Compound & Space group & Theory & 450 nm reflectance [%] & 550 nm reflectance [%] & 633 nm reflectance [%] & 650 nm reflectance [%] \\
\hline
Nb$_{6}$OsPt & Pm$\bar{3}$ & r²SCAN & 62 & 66 & 67 & 68 \\